First-principles data

ordered Mg0.8Hg0.2S (R-3m) by MS-PBEl -> V/N 19 A^3/atom
CsCrTe2 (R3m), +1% biaxial strain parallel to (0001) by DFT (LDA) -> net spin moment 0.8 μ_B/atom
CsFeI3 (P63/mmc), spin-polarized, FM by DFT-PBEsol -> frequency of the lowest Γ-point optical mode (negative values denote imaginary frequencies) -114.8 1/cm
KAlTe2 (P42/m) by PBEsol+D3 (remark: doubtful: it includes the strain energy of another functional's geometry) -> structural energy difference relative to the C2/c form 82.07 meV per atom
VPt3Zn2 (P4/mmm) by RPA@r2SCAN (remark: doubtful: it includes the strain energy of another functional's geometry) -> enthalpy of formation -0.6 eV per atom
Co5Ga6 (Immm), +2% [100] uniaxial strain, lateral dimensions fixed by DFT (r2SCAN) -> strain energy E_s 4.335 meV per atom, stress along the uniaxial loading direction (positive for tension) 5.858 GPa
Hg2Li2SrP2 (R-3m) by hybrid DFT (HSE06) (remark: doubtful: it includes the strain energy of another functional's geometry) -> enthalpy of formation -0.4 eV per atom
VCuIn2 (P4/mmm) by DFT (r2SCAN) -> C13 89.65 GPa, C33 168.7 GPa, C44 63.87 GPa, Poisson's ratio ν_H in the Hill approximation 0.286, polycrystalline longitudinal elastic wave velocity v_l 4.778 km s⁻¹, isotropic aggregate V_S 2.614 km s⁻¹
C18H12N2Te2 (C2) by r2SCAN+D3(BJ) -> enthalpy of formation 0.1 eV per atom
VRe (Imma) by SOGGA -> average DOS within approximately ±0.2 eV of the Fermi level 0.529 states/eV per atom, average Fermi velocity 5.697 10⁵ m/s
Ag2HgSiSe4 (Pmn21) by hybrid DFT (HSE06) -> calculated electronic band gap 1.0 eV
TiMo2TaSi4 (Pmm2), +2.4% biaxial strain parallel to (100) by AM05 -> average DOS within approximately ±0.2 eV of the Fermi level 0.481 states/eV per atom
HfZr2Zn3 (I4/mmm), ordering with I4/mmm symmetry, 67% of pairs unlike by PET-OMAD-S (machine-learned potential) -> shear modulus (VRH average) 36.61 GPa, modulus of elasticity (Hill average) 99.20 GPa, ω_max(Γ) of the simulation cell 233.6 1/cm, total energy with respect to the P4/mmm-ordered phase 0.213 meV per atom, Poisson's ratio ν_H in the Hill approximation 0.355, polycrystalline longitudinal elastic wave velocity v_l 4.318 km s⁻¹
BaLaNiSbO6 (Cm) by SOGGA11 (remark: doubtful) -> electron effective mass 1.79 m_0
In5N2P3 (Imm2) by DFT (r2SCAN) -> calculated density 5.466 g cm⁻³, average nearest-neighbour interatomic distance 2.317 Å, lattice constant a 3.904 Å, cell length b 19.87 Å, cell parameter along the c axis 5.443 Å, average distance from the P site to its 4 nearest neighbors 2.522 Å
Co3Pt2 (P-3m1) by DFT-PBEsol -> average DOS within approximately ±0.2 eV of the Fermi level 0.958 states/eV per atom, spin polarisation of the electronic states near the Fermi level -37.61 %, maximum site-projected spin moment 1.819 Bohr magnetons, orbital magnetic moment of the most magnetic element 0.090 Bohr magnetons